Calculated properties

Crystal  Space group  System  Theory  Remark  Result
La$_{3}$Mg$_{4}$Ir$_{4}$  Immm, #71  -  DFT-r2SCAN  -  optical reflectivity R at 450 nm 55 %; optical reflectivity R at 550 nm 58 %; optical reflectivity R at 633 nm 60 %; optical reflectivity R at 650 nm 60 %
ZnCr4Se8  F-43m  -  DFT-r2SCAN  metallic, and in good metals electrons carry most of the heat  ratio of bulk modulus to shear modulus 2.01; speed of longitudinal sound waves 4.18 km/s; shear sound velocity 2.29 km/s; average acoustic velocity 2.55 km/s; Debye temp. 274 K; κ$_{L}$,min 0.64 W/(m K)
TiWFe$_{4}$  F$\bar{4}$3m, #216  -  DFT-r2SCAN  -  absorption cross section per unit volume of a small sphere in water from 400 to 700 nm 11 μm²/μm³; absorption cross section per unit volume of a small sphere in water from 700 to 1350 nm 3.7 μm²/μm³
YAgGa  C2/m, #12  -  DFT-r2SCAN  -  unscreened Drude plasma frequency ħω_p 3.98 eV; minimum unscreened plasma energy over polarizations 3.30 eV; lowest volume plasmon energy E$_{p}$ 12.82 eV; plasmonic FOM (−Re ε/Im ε) at 633 nm 0.32; solar energy absorption of an opaque layer 43 %; visible light transmission (VLT) through a 10 nm film 36 %
SrPd$_{3}$Ge$_{2}$  Imma, #74  -  DFT-r2SCAN  -  partial DOS of Sr 4d states at E$_{F}$ per eV and Sr atom 0.45; partial DOS of Pd 4d states at E$_{F}$ per eV and Pd atom 0.22; partial DOS of Ge 4s states at E$_{F}$ per eV and Ge atom 0.066; partial DOS of Ge 4p states at E$_{F}$ per eV and Ge atom 0.37
Pd2RuTe2  Ibam  99Ru Mössbauer spectrum  DFT-r2SCAN  -  ruthenium isomer shift referenced to metallic ruthenium -0.55 mm/s; Mössbauer quadrupole coupling of ruthenium -0.29 mm/s; electric field gradient V$_{zz}$ at Ru -3.80 ×10²¹ V/m²; asymmetry parameter η of the Ru EFG tensor 0.71
Ba$_{2}$Ta$_{3}$WO$_{12}$  R$\bar{3}$m, #166  -  r2SCAN+U  -  VB1–VB2 splitting in the spin channel of the VBM 2.06 eV
Y$_{5}$In$_{2}$O$_{2}$  Imma, #74  -  DFT-r2SCAN  -  imaginary dielectric function ε$_{2}$ (interband only) at 0.5 eV 23; imaginary dielectric function ε$_{2}$ (interband only) at 0.75 eV 23; imaginary dielectric function ε$_{2}$ (interband only) at 1 eV 19; imaginary dielectric function ε$_{2}$ (interband only) at 1.25 eV 19; imaginary dielectric function ε$_{2}$ (interband only) at 1.5 eV 21; imaginary dielectric function ε$_{2}$ (interband only) at 2 eV 15
K$_{2}$Pd$_{3}$Se$_{4}$  Fddd, #70  -  r2SCAN+rVV10  -  effective mass of electrons along the crystallographic c axis 0.59 mₑ; electron effective mass along b 0.69 mₑ; electron mass parallel to the a-axis 1.2 mₑ
V$_{3}$CoNi$_{4}$  I4/mmm, #139  -  DFT-r2SCAN  -  m(Co) 1.55 μ_B; m(Ni) 0.29 μ_B
Li$_{2}$In  Cmcm, #63  -  DFT-r2SCAN  -  stiffness coefficient c$_{44}$ 41.7 GPa; stiffness coefficient c$_{55}$ 7.1 GPa; stiffness coefficient c$_{66}$ 35.2 GPa
C₆H₄CdNO₅P  P2₁/c, monoclinic  -  r2SCAN+rVV10  -  calculated energy band gap 2.76 eV
PbHfGe2O7  C2  -  DFT-r2SCAN  -  formation energy per atom -2.26 eV/atom
Sr$_{3}$PdGe$_{3}$  C2/m, #12  -  DFT-r2SCAN  -  Pd 4d electron count per atom (filled states) 9.5; occupied Pd 4d band center relative to the Fermi level -2.85 eV; Ge 4s electron count per atom (filled states) 1.6; occupied Ge 4s band center relative to the Fermi level -8.17 eV; Ge 4p electron count per atom (filled states) 3.5; occupied Ge 4p band center relative to the Fermi level -1.98 eV
BaAuSn$_{2}$  C2/c, #15  -  DFT-r2SCAN  -  formation energy per atom -0.63 eV/atom
NaScVF6  P42nm  -  DFT-HSE06  -  calculated energy band gap 3.76 eV
Ca$_{3}$AgSn$_{3}$Bi$_{2}$  P$\bar{6}$2m, #189  119Sn Mössbauer parameters  r2SCAN+rVV10  -  isomer shift at Sn nuclei (CaSnO$_{3}$ or SnO$_{2}$ standard) 2.45 mm/s; ΔE$_{Q}$(Sn) 1.02 mm/s; electric field gradient V$_{zz}$ at Sn -11.3 ×10²¹ V/m²; asymmetry parameter η of the Sn EFG tensor 0.74
ordered Ba$_{0.5}$Sr$_{0.5}$RuSi  P4mm, #99  -  r2SCAN+rVV10  -  stiffness coefficient c$_{11}$ 124 GPa; stiffness coefficient c$_{12}$ 34.7 GPa; stiffness coefficient c$_{13}$ 9.3 GPa; stiffness coefficient c$_{33}$ 13.2 GPa; stiffness coefficient c$_{44}$ 11.2 GPa; stiffness coefficient c$_{66}$ 63.0 GPa
Co5Ir  P-62m  -  r2SCAN with spin–orbit coupling  -  magnetic anisotropy constant K 4.48 MJ/m³; E$_{MCA}$ 0.38 meV per magnetic atom; magnetic anisotropy field H$_{K}$ 6.8 T; magnetic hardness parameter κ 1.43; theoretical (BH)_max 544 kJ/m³; total spin magnetisation (μ₀M_spin) 1.65 T
LaRh2SnSb  P4/nmm  -  DFT-HSE06  -  calculated energy band gap 0.00 eV
V$_{5}$MoFe$_{4}$  P4/mmm, #123  -  DFT-r2SCAN  -  imaginary dielectric function ε$_{2}$ (interband only) at 0.5 eV 73; imaginary dielectric function ε$_{2}$ (interband only) at 0.75 eV 40; imaginary dielectric function ε$_{2}$ (interband only) at 1 eV 37; imaginary dielectric function ε$_{2}$ (interband only) at 1.25 eV 29; imaginary dielectric function ε$_{2}$ (interband only) at 1.5 eV 24; imaginary dielectric function ε$_{2}$ (interband only) at 2 eV 24
Bi2 Ir1 Sc4  I4/mcm, tetragonal  -  DFT-r2SCAN  -  Bi 6p electron count per atom (filled states) 4.0; occupied Bi 6p band center relative to the Fermi level -2.22 eV
La$_{2}$Mg$_{4}$PdAu  Amm2, #38  -  DFT-r2SCAN  -  spectral extent of optical hyperbolicity 0.00 eV; average interband contribution to Im(ε) in the 800–2500 nm range 35
Th3SnN3  C2/m  -  DFT-r2SCAN  -  average net Bader charge per Th atom 2.26 e; average net Bader charge per Sn atom -1.41 e; average net Bader charge per N atom -1.79 e
Hf$_{4}$Ti$_{2}$Al$_{3}$C$_{3}$  C2/c, #15  -  DFT-r2SCAN  -  Drude plasma frequency 3.66 eV; root-mean-square Fermi velocity 5.15 ×10⁵ m/s; ρ$_{0λ}$ product 20.0 ×10⁻¹⁶ Ω m²; plasma frequency along the direction where it is lowest 1.78 eV; highest plasma frequency ω$_{p}$ in any direction 4.34 eV; resistivity scaling figure of merit ρλ for the best axis 14.7 ×10⁻¹⁶ Ω m²
NaMnICl$_{2}$  P2$_{1}$/m, #11  -  DFT-HSE06  -  maximum absolute site-projected moment within Mn spheres 4.39 μ_B
NpIr$_{2}$B$_{2}$C  I4/mmm, #139  -  DFT-r2SCAN  -  B 2p electron count per atom (filled states) 2.4; occupied B 2p band center relative to the Fermi level -5.12 eV; C 2p electron count per atom (filled states) 3.2; occupied C 2p band center relative to the Fermi level -4.11 eV
SrMgPt2Al  I-4m2  -  DFT-r2SCAN  -  partial DOS of Sr 4d states at E$_{F}$ per eV and Sr atom 0.36; partial DOS of Pt 5d states at E$_{F}$ per eV and Pt atom 0.20; partial DOS of Al 3p states at E$_{F}$ per eV and Al atom 0.57
U$_{3}$Co$_{7}$B$_{2}$  P6$_{3}$/mmc, #194  -  DFT-r2SCAN  metallic, and in good metals electrons carry most of the heat  ratio of bulk modulus to shear modulus 1.99; speed of longitudinal sound waves 4.97 km/s; shear sound velocity 2.73 km/s; average acoustic velocity 3.04 km/s; Debye temp. 393 K; κ$_{L}$,min 1.1 W/(m K)
BaAlSn  P63/mmc  -  DFT-r2SCAN  -  shortest Al–Sn bond length 2.73 Å; shortest Ba–Al bond length 3.53 Å; shortest Ba–Sn bond length 3.63 Å
LaIrSb  Pnma, #62  -  DFT-r2SCAN  -  shortest Ir–Sb bond length 2.73 Å; shortest La–Ir bond length 3.10 Å
LaPd$_{4}$Cu$_{2}$  I4/mmm, #139  -  DFT-r2SCAN  -  imaginary dielectric function ε$_{2}$ (interband only) at 3 eV 15; imaginary dielectric function ε$_{2}$ (interband only) at 5 eV 7.0